First-principles data

HSE06+D3 gives COTe (space group R3m) (at 2 GPa) an electron effective mass m* of 0.82 m₀. AM05 predicts that NbHf2AlO8 (space group #119) has an electron effective mass m* of 1.16 m₀.